{"compound": "Ni1 Pt3 Si4 Sr2", "space_group": "P-4m2", "method": "r2SCAN+rVV10", "cell volume per atom [Å^3/atom]": 17.7}
{"compound": "helium", "space_group": "Fm-3m", "system": "at 4.5 GPa", "method": "optB86b-vdW", "average electron effective mass [mₑ]": 0.88}
{"compound": "In2S3", "space_group": "R-3c", "system": "+3.6% shear strain between [11-20] and [1-100]", "method": "HSE06", "calculated lowest direct bandgap [eV]": 1.662, "hole effective mass mh* harmonically averaged over directions [mₑ]": 0.629, "energy relative to the unstrained structure [meV/atom]": 2.536, "shearing stress [GPa]": 1.019, "lab value": "unstrained In2S3 (β, I41/amd): smallest direct gap = 2.0 eV (300 K, optical)"}
{"compound": "Au2 Se1 Te2", "space_group": "C2/m", "method": "PBEsol", "remark": "doubtful: the cells may differ in a second way, such as a distortion that only some of them made, so their differences needn't come from the stated change", "density of states N(E) averaged over approximately EF ± 0.2 eV [states/eV per atom]": 0.481}
{"compound": "CoPt2In3", "space_group": "P-3m1", "method": "LDA", "net magnetic moment μ [μB/atom]": 0.16}
{"compound": "Br1 Ga2 I1", "space_group": "C2/m", "system": "-1.6% biaxial strain in the (001) plane", "method": "HSE06+D3", "calculated electronic band gap [eV]": 1.28}
{"compound": "C1 Fe2 Sn1 V1", "space_group": "P4/mmm", "method": "PBEsol", "remark": "not the ground state; without LO-TO splitting", "highest optical phonon frequency at Γ [1/cm]": 660}
{"compound": "hcp Cd", "space_group": "P63/mmc", "system": "at 4.5 GPa", "method": "PBEsol", "remark": "without LO-TO splitting", "highest optical phonon frequency at Γ [1/cm]": 137}
{"compound": "bismuth(III) sulfide", "space_group": "P31c", "system": "+1.6% biaxial strain in the (0001) plane", "method": "HSE06", "calculated electronic band gap [eV]": 1.81, "lab value": "unstrained Bi2S3 (orthorhombic, Pnma): band gap = 1.3 eV"}
{"compound": "C6H14N8NiO2", "space_group": "P2_1/c", "system": "at 2 GPa", "method": "r2SCANh", "calculated electronic band gap [eV]": 2.38}
{"compound": "C4H11NO2", "space_group": "P2_1/c", "system": "at 1.5 GPa", "method": "HSE06+D3(BJ)", "calculated lowest direct bandgap [eV]": 7.051, "hole effective mass mh* harmonically averaged over directions [mₑ]": 1.374}
{"compound": "C4H12Br4CuN2", "space_group": "C2/c", "method": "HISS", "net magnetic moment μ [μB/atom]": 0.04}
{"compound": "Co1 Ga1 Nb1 Ru1", "space_group": "F-43m", "system": "on the lattice of NbRuCoAl", "method": "WC", "net magnetic moment μ [μB/atom]": 0.25}
{"compound": "Nb5 V2", "space_group": "I4/mmm", "system": "-3.6% biaxial strain in the (001) plane, other dimensions held", "method": "PBEsol", "energy relative to the unstrained structure [meV/atom]": 60.33, "mean in-plane stress σ∥ (positive = tensile) [GPa]": -17.32}
{"compound": "MgPtAu6", "space_group": "I4/mmm", "method": "PBEsol", "density of states N(E) averaged over approximately EF ± 0.2 eV [states/eV per atom]": 0.312, "GH [GPa]": 29.30, "VRH-averaged elastic modulus E [GPa]": 82.99, "elastic stiffness c11 [GPa]": 194.6, "elastic stiffness c12 [GPa]": 147.9, "elastic stiffness c13 [GPa]": 154.0}
{"compound": "Ag2 S1 Te1", "space_group": "Cmc2_1", "method": "HSE06", "calculated electronic band gap [eV]": 0.00}